Simulation summary

Formula; Space group; System; experiment; Functional; Result
zinc blende SiC; -; -1% axial strain in the [001] direction; unstrained SiC (3C, F-43m): smallest direct gap = 6.0 eV (298 K); SCAN; computed direct gap E_g,dir 5.056 eV
CdSnSb2; No. 160; +1.5% axial strain in the [1-100] direction; -; LDA; "average DOS within approximately ±0.2 eV of the Fermi level 0.213 states/eV per atom; mean Fermi velocity ⟨v_F⟩ 4.667 10⁵ m/s; strain energy 0.937 meV/atom; uniaxial normal stress (compression negative) 0.574 GPa"